At the r2SCAN meta-GGA level, a Ga_Si center in rhombohedral HfSiC2 [R3m, rhombohedral] (1-in-7 replacement) (remark: doubtful: it includes the strain energy of another functional's geometry) shows a substitution energy of 1.62 eV.

According to PET-MAD-S 1.6 (machine-learned potential), vanadium at the Ta position (site 2 of 2) in hexagonal tantalum tungsten nitride Ta3WN4 [P-6m2, hexagonal] (1-in-12 replacement) has a substitution energy of -0.21 eV.

According to DFT (PBE), Bi substituting for Te in a sheet of HfTe2 (1 in 24) (remark: doubtful) has a substitution energy of 1.71 eV.

At the PET-MAD-S 1.6 (machine-learned potential) level, a Ta_Ti center in hexagonal TiAs (titanium monoarsenide) [P6_3/mmc, hexagonal] (1-in-16 replacement) shows a substitution energy of 1.33 eV.

According to PET-MAD-S 1.6 (machine-learned potential), a P_S center in tetragonal Li2Mg3As2S [P4/mmm, tetragonal] (1-in-4 replacement) has a substitution energy of 2.13 eV.

At the DFT (PBEsol) level, a P_As center in cubic niobium aluminum arsenide Nb6AlAs [Pm-3, cubic] (1-in-4 replacement) shows a substitution energy of -0.37 eV.

At the PW91 level, an I_Se center (next to 2 Ta and 1 Zr) in a sheet of hafnium zirconium tantalum selenide HfZrTaSe6 (1-in-18 replacement) (remark: doubtful: it includes the strain energy of another functional's geometry) shows a substitution energy of 0.14 eV.

At the PET-OMat-S (machine-learned potential) level, a Se_Te center (site 3 of 3) in a sheet of ordered HfTe1.5S1.5 (at an equibiaxial in-plane strain of +1%, 1 of every 12 replaced) shows a substitution energy of -0.51 eV.

According to DFT (PBE), an In_Ga center in rhombohedral copper gallium titanium oxide CuGaTi2O6 [R3, rhombohedral] (1-in-4 replacement) has a substitution energy of 0.61 eV.

At the DFT (PBE) level, a Ga_Zn center (site 3 of 3) in monoclinic magnesium mercury zinc sulfide MgHg2Zn3S6 [Cm, monoclinic] (1-in-6 replacement) shows a substitution energy of 1.00 eV.

According to rev-vdW-DF2, a Sn_Al center in trigonal AgSb2AlTe5 [P3m1, trigonal] (1-in-4 replacement) has a substitution energy of 0.29 eV.

At the revPBE+D3(BJ) level, a Ge_Al center in trigonal indium gallium aluminum nitride InGaAlN3 [P3m1, trigonal] (1-in-4 replacement) (remark: doubtful: it includes the strain energy of another functional's geometry) shows a substitution energy of 3.17 eV.